Crystal	Space group	Theory	Result
LuNiGa	No. 62	r2SCAN+rVV10	crystal density 10.14 g/cm³; decomposition energy (negative if stable) -34 meV per atom; cohesive energy (E_coh) 4.86 eV/atom; DOS at E_F 0.54 per eV per atom
L12 Ni3Ge	-	PBEsol	crystal density 9.43 g/cm³; decomposition energy (negative if stable) -50 meV per atom; DOS at E_F 0.51 per eV per atom